[r2SCAN] cubic KTl2ScF6 (Fm-3m, #225), (100) face: surface energy = 0.23 J/m2
[r2SCAN] tetragonal Ti10OsSb5 (I422, #97), (321) face: surface energy = 1.52 J/m2
[r2SCAN] hexagonal EuZnSi (P6_3/mmc, #194), (0001) face: surface energy = 1.15 J/m2
[r2SCAN] cubic CaLa3H8 (Pm-3m, #221), (110) face: surface energy = 0.84 J/m2